Calculated properties

| Formula | Symmetry | Method | Remark | Density of states within about 0.2 eV of the Fermi energy [states/eV per atom] |
|---|---|---|---|---|
| PtCo2W | P4/mmm | PBEsol | doubtful: the average over energy may be far from the value at the Fermi level itself, and can even change the other way | 0.860 |